Computed values

* SnO2, sheet, two layers, parallel, O over a deeper O: HSEsol calculated E<sub>gap</sub> 3.79 eV
* ordered GaSe<sub>0.5</sub>S<sub>0.5</sub>, nanosheet, two monolayers in the same orientation, sulfur above gallium: HSE06@PBE calculated E<sub>gap</sub> 2.47 eV
* CuAu-ordered Ga2PAs (space group P-4m2): GFN1-xTB (tight binding) elastic stiffness coefficient c<sub>44</sub> 40.27 GPa, Poisson's ratio (Voigt–Reuss–Hill average) 0.279, Vickers hardness (empirical model) 4.929 GPa, polycrystalline longitudinal sound velocity 4.923 km s⁻¹, transverse elastic wave velocity in the polycrystal 2.726 km s⁻¹, Debye temperature from elastic wave velocities 317.1 K
* orthorhombic SnSiGe (space group Pmna), SL with (m, n) = (2, 2): DFT (PBE) mass density 4.628 g/cm3, average nearest-neighbor distance ⟨d<sub>NN</sub>⟩ 2.508 Å, length of lattice vector a 12.66 Å, b 8.327 Å, lattice constant c 5.974 Å, average nearest-neighbor distance around Si (CN = 4) 2.481 Å
* Bi2SeTe2, sheet, two layers, turned 180°, Te over Te: hybrid DFT (HSE06) calculated E<sub>g</sub>^dir 1.292 eV
* Fe2Pt4CuNi (space group Pmma), 2 + 2 superlattice: DFT (PBE) volume 13.9 Å³ per atom
* Bi<sub>2</sub>SSe<sub>2</sub>, nanosheet, two monolayers in the same orientation, selenium above sulfur: PET-OMat-S+D3(BJ) (machine-learned potential) interlayer binding energy of the bilayer 0.330 J/m2
* Mg2SeSO2 (space group No. 160), m/n superlattice, m = 2, n = 2: DFT (PBEsol) DOS within ~0.4 eV of E<sub>F</sub> 0.294 states/eV per atom
* tetragonal Cd<sub>2</sub>ZnMgTe<sub>4</sub> (space group P-4m2), SL with (m, n) = (1, 1): DFT (PBE) electron band mass 0.10 m_0
* hexagonal tungsten sulfoselenide (WSeS) (space group P-6m2), SL with (m, n) = (2, 2): PBE+D3(BJ) (remark: doubtful) electron band mass 0.43 m_0
* monoclinic Re<sub>2</sub>NbTi (space group C2/m): DFT-LDA DOS within ~0.4 eV of E<sub>F</sub> 0.638 states/eV per atom
* cubic tungsten trioxide: LAK E<sub>f</sub> -2.37 eV/atom; vs lab value: formation enthalpy -843 kJ/mol, or -2.18 eV/atom (ReO3 type)
* BaSrTi2O6 (space group P4/mmm), 2 + 2 superlattice: DFT (PBE) calculated E<sub>gap</sub> 1.83 eV; vs lab value: Ba0.5Sr0.5TiO3 (alloy, Pm-3m): optical gap 3.2 eV (film, spin-coated at 8000 rpm on Si(100), annealed 850 C, reflectance Tauc plot)
* tetragonal CoSrO<sub>2</sub> (space group P4/mmm): BLYP E<sub>f</sub> -2.04 eV/atom
* trigonal BiNaTe<sub>2</sub> (space group P3m1): PET-MAD-S 1.6+D3(BJ) (machine-learned potential) E<sub>f</sub> -0.46 eV/atom
* hexagonal VCsI<sub>3</sub> (space group P6<sub>3</sub>/mmc): RPBE net magnetic moment μ 0.60 Bohr magnetons per atom